DFT results

compound, space group, theory, remark, result
AuSnSb2, "Cmmm, #65", r2SCAN meta-GGA, -, bulk modulus 70 GPa
ordered BeCd0.25Zn0.75Te2, "P3m1, #156", DFT (PBEsol), -, second-order elastic constant C13 27.50 GPa; second-order elastic constant C33 118.7 GPa; second-order elastic constant C44 22.63 GPa; isotropic Poisson ratio (VRH) 0.277; longitudinal acoustic velocity (polycrystalline average) 4.013 km s⁻¹; S-wave velocity of the polycrystalline material 2.229 km s⁻¹
B2Al5As4Sb3, "R3m, #160", MACE-MPA-0 (machine-learned potential), without LO-TO splitting, maximum zone-center phonon frequency (no LO-TO splitting) 443 cm^-1
MgY2O4, "Cmcm, #63", DFT (PBEsol), without LO-TO splitting, maximum zone-center phonon frequency (no LO-TO splitting) 578 cm^-1
MgGa3O, Pm-3m, TM, -, atomic volume 17 Å^3/atom
Ag2GaBSe4, "I-4, #82", DFT (PBEsol), doubtful, mean clamped-ion dielectric constant 9.774; static refractive index n(0) averaged over directions 3.126
ZnScGaSe2STe, "P1, #1", PBEsol+SOC, doubtful, hole effective mass (harmonic mean over directions) 1.661 m_e
MgPtCuTl, "F-43m, #216", HSE06 hybrid DFT, -, atomic volume 17 Å^3/atom